Calculated properties

When the oxygen–oxygen complex (O(N)–O(N)) in wurtzite aluminium nitride (charge +1, spin 1/2, about Cs symmetry, nucleus: Al with 3 N at 1.88 to 1.91 Å and 1 O at 1.98 Å, 2.96 Å from the atom with the most spin, mean of 2 alike) is calculated with HSE06 (remark: this charge is never the stable one; the isotropic part lacks core polarization), the aluminum-27 A-tensor principal value closest to zero is 24.1 MHz, the intermediate-magnitude principal value of the ²⁷Al hyperfine tensor is 24.6 MHz and the largest-magnitude principal value of the ²⁷Al hyperfine tensor is 47.5 MHz.